Q: What does r2SCAN give for an O atom (bonded to 5 In; to 4 In without the defect; 3.66 Å from the defect) at interstitial H (charge +1; as a hydroxyl; nearest metals In at 2.5 Å, In at 2.6 Å, In at 2.7 Å, In at 2.7 Å and In at 2.7 Å) in amorphous-phase In2O3 (remark: such values missed their lab check; a learned potential made the glass)?
A: The quadrupole coupling C_Q of ¹⁷O is -1.62 MHz and the field-gradient asymmetry η is 0.89.

Task: estimate the HSE06 on r2SCAN geometries result for an O atom (bonded to 2 In and 1 Zn; 2.86 Å from the defect) at interstitial H (charge +1; as a hydroxyl; nearest metals Ga at 2.4 Å, In at 2.6 Å, Ga at 2.8 Å, Ga at 2.9 Å and Zn at 3.0 Å) in amorphous InGaZnO4 (remark: such values missed their lab check; a learned potential made the glass; includes a lasting rearrangement of the glass).
Answer: quadrupole coupling C_Q of ¹⁷O 5.37 MHz

Q: What does r2SCAN+rVV10 give for bis(ethylcyclopentadienyl)ruthenium adsorbed on a full inhibitor layer of methanethiol (bound by MeSH → CH3S* + ½ H2; 6.3 per nm²), less one molecule per cell, on clean (0001) surface of ruthenium (in-plane cell area 1.57 nm²)?
A: The shortest distance from the molecule's H to an inhibitor's S is 2.72 Å, the height of the precursor's Ru above the undisturbed layer's top heavy atom is 2.6 Å and the net Bader charge of the adsorbed molecule is -0.01 e.

Task: estimate the transition-state theory on ωB97M-V//r2SCAN+rVV10 with a CCSD(T) cluster correction result for the reaction SiCl4(g) + H* → SiCl3* + HCl(g) (exchange with a surface group; the two bonds swap partners) at a surface Si atom at a step's edge on H-terminated Si(001)-(2×1) with nonrebonded SB steps (in-plane supercell area 4.73 nm²) (remark: not checked against measurements).
Answer: log10 of the rate constant of crossing the barrier in s⁻¹ (from the adsorbed state, 800 °C) -0.4 and log10 of the rate constant of crossing the barrier in s⁻¹ (from the adsorbed state, 1000 °C) 1.7

Task: estimate the r2SCAN-D4//ωB97X-D3(BJ) result for gaseous MoOI2⁻ (doublet, anion of: diiodooxomolybdenum).
Answer: electronic energy of the quartet relative to the doublet 0.01 eV

Task: estimate the r2SCAN+rVV10 result for the etch step *CoI + *I → CoI2(g) (the Co is an adatom, and takes I from the terrace) on Co(0001) with a terrace I coverage of 1.2 nm⁻² (0.84 nm² slab cell) (remark: not checked against measurements; the open-shell product is less sure).
Answer: reaction energy (to the separated products) 4.07 eV, desorption energy of the gaseous product 4.05 eV and desorption energy of the gaseous product (from its lowest adsorbed form found) 4.14 eV

Q: What does HSE06 give for interstitial O next to interstitial O in α-quartz SiO2 (P3221) (in its lowest form at each charge) (remark: the supercell may bias an open shell's anisotropy; depends on the cell's size; not checked against measurements)?
A: The transition level above the valence band top at a hydrostatic volume change of -1.5% (0/-1) is 4.223 eV, the transition level above the valence band top at a hydrostatic volume change of +1.5% (0/-1) is 4.213 eV, the transition level above the valence band top at -2% biaxial strain in the (001) plane (0/-1) is 4.220 eV, the transition level above the valence band top at -1% strain under uniaxial stress along [100] in the most favourable orientation (0/-1) is 4.236 eV and the transition level above the valence band top at +1% strain under uniaxial stress along [100] in the most favourable orientation (0/-1) is 4.198 eV.

Task: estimate the B2GP-PLYP-D3(BJ)//ωB97X-D3(BJ) result for the gas-phase ion-pair formation e⁻ + Sn(iPr)(NMe2) → Sn(NMe2)⁺ + iPr⁻ + e⁻ (remark: not checked against measurements).
Answer: thermochemical threshold energy at 0 K 8.65 eV

Q: What does vdW-DF2 give for SiH2I2/W(110), clean surface (coverage 0.88 per nm², reacted: split into SiH2 (on W) and 2 × I (on W), 2 I-Si bonds opened) (remark: the same calculation in r2SCAN+rVV10 missed its lab check; other products may be lower)?
A: The reactive adsorption energy from the gas (negative if exothermic) is -3.81 eV.

Task: estimate the RPBE on rescaled r2SCAN geometries result for a suspended (111)-oriented film, 1.81 nm in thickness, of Ta (Im-3m, no. 229) (thickness of 19 atomic planes) (remark: not checked against measurements).
Answer: excess energy over the bulk crystal (0 K) 0.329 eV/atom and excess energy per nominal surface area (0 K) 2.59 J/m²

Task: estimate the scalar-relativistic Hartree-Fock result for a two-atom system of uncharged Sb and Pt in free space (lowest electronic state found, relative to the separated-atom limit) (remark: not checked against measurements; lacks spin-orbit coupling, which matters here).
Answer: interaction energy (1.2 Å apart) 138.2 eV, interaction energy (1.3 Å apart) 89.33 eV, interaction energy (1.4 Å apart) 57.60 eV, interaction energy (1.5 Å apart) 36.92 eV, interaction energy (1.6 Å apart) 23.31 eV and interaction energy (1.8 Å apart) 8.575 eV

Q: What does r2SCAN+rVV10 give for a rutile cell of 8 TiO2 formula units in which tin replaces 1 of the titanium atoms (pseudomorphic (101) film on SnO2, P1 symmetry, referred to the ideal rutile axes) (remark: this method missed its lab check; for one orientation of the dopants; the cell is polar, so this may be a frozen ferroelectric's response; r2SCAN+rVV10 missed a lab check of how strain shifts anatase's soft mode; undoped rutile TiO2 comes out much too soft)?
A: The soft-mode frequency along a is 62 cm-1, the soft-mode frequency along b is 62 cm-1, the soft-mode frequency along c is 99 cm-1, the soft-mode share of the ionic permittivity along a is 0.39, the soft-mode share of the ionic permittivity along b is 0.32 and the soft-mode share of the ionic permittivity along c is 0.46.